According to DFT (r2SCAN), Na2LiSe3 in Cmcm (cell parameters taken from Na2LiS3) has a DOS near EF (about ±0.4 eV) of 0.268 states/eV per atom.